Computed values

hybrid DFT (HSE06) gives Pt5GaAs in P4/mmm a DOS near E<sub>F</sub> (about ±0.4 eV) of 0.127 states/eV per atom.
DFT (LDA) predicts that a Zn-on-Al substitution (Zn<sub>Al</sub>) (site 3 of 3) in Al<sub>3</sub>Cu<sub>4</sub> in R3m (4.76% Zn-doped) has a DOS near E<sub>F</sub> (about ±0.4 eV) of 0.291 states/eV per atom.